Calculated properties

Calculations on an Al atom (in CH6AlN2; bonded to N and C, and to 2 O of the surface) of the adsorbed product of the step O-AlMe2* + N2H4 → O-AlMe(NHNH2)* + CH4 (earlier: AlMe3 monomer binds at O-H and loses Me as CH4) on α-cristobalite SiO$_2$(101) with 4.9 Q³ silanols/nm² (coverage 0.61 × 10¹⁴ cm⁻²) with r2SCAN+rVV10 (remark: the product may have lower forms) yield a length of the Al–N bond of 1.88 Å, a length of the Al–C bond of 1.94 Å, a shortest adsorbate–surface Al–O distance of 1.73 Å, a distance from Al to the farthest surface O atom bonded to it of 1.90 Å and a height h above the top non-H atom of the adsorbate-free slab of 0.8 Å.